Computed values

r²SCAN run on Sr3Ir4Zn2 (C2/m) finished: magnetization M = 0.00 μB per atom
r²SCAN run on monoclinic Ca2O2F2 (#12) finished: hole eff. mass (a direction) = 4.0 m_0, hole effective mass along b = 12 m_0
r²SCAN run on cubic GaRhSb (#216) finished: mean Bader charge on rhodium atoms = -0.86 e, mean Bader charge on gallium atoms = 0.52 e, mean Bader charge on antimony atoms = 0.34 e
r2SCAN shifted to the HSE06 gap run on copper molybdate-III (#2) finished: refractive index (589 nm, 35° from c) = 2.27, index of refraction at 26° to the b-axis for a wavelength of 589 nm = 2.59, refractive index at 589 nm in a direction 41° from the a axis = 2.71
r²SCAN run on tetragonal Au2BaF8 (#97) finished: energy separation between the two highest valence bands = 0.00 eV
r²SCAN run on CrV2Te3Se (Cm) finished: magnetization M = 1.14 μB per atom
r²SCAN run on monoclinic CsLiSO3·2H2O (#8) finished: cesium 5p occupation number per atom = 6.0, cesium 5p band centre (filled states only, valence band top at zero) = -7.20 eV, hydrogen 1s occupation number per atom = 0.4, hydrogen 1s band centre (filled states only, valence band top at zero) = -7.74 eV, sulfur 3p occupation number per atom = 2.1, sulfur 3p band centre (filled states only, valence band top at zero) = -5.06 eV
r²SCAN run on tetragonal InCu2Y5 (#140) finished: magnetization M = 0.22 μB per atom